compound & system & theory & net Bader charge of the adsorbate [e] & change in surface work function after adsorption [eV] & harmonic ν$_{max}$ of the adsorbate [cm⁻¹] \\
\hline
Ru(C6H6)(chd) adsorbed on Ru(0001) precovered with 7.5 H per nm² & 1.59 nm² cell, chd: 1,3-cyclohexadiene & rev-vdW-DF2 & 0.00 & -1.24 & 3079 \\